{"formula": "PbHfS3", "sg": "R3c", "case": "-2.4% biaxial strain in the (0001) plane, other dimensions held", "xc": "hybrid DFT (HSE06)", "computed minimum direct band gap [eV]": 1.939, "hole conductivity effective mass (directional harmonic mean) [m_e]": 0.595, "direction-averaged in-plane stress σ_ip (positive for tension) [GPa]": -5.393}
{"formula": "Ca2VO4", "sg": "Pbam", "case": "spins alternating (010) planes", "xc": "sX-LDA", "computed minimum direct band gap [eV]": 4.010, "max. atomic spin moment m_s [μ_B]": 1.132}
{"formula": "Cd2Pb3Se5", "sg": "R-3m, No. 166", "case": "uniaxial strain ∥ [11-20]: +2%", "xc": "hybrid DFT (HSE06)", "computed minimum direct band gap [eV]": 0.950, "E_strained − E_unstrained [meV/atom]": 1.815, "longitudinal stress in uniaxial tension (+) or compression (−) [GPa]": 1.141}
{"formula": "KCs2HTe2O8", "sg": "C2/m, No. 12", "xc": "DD-r2SCANH+SOC", "computed minimum direct band gap [eV]": 7.363}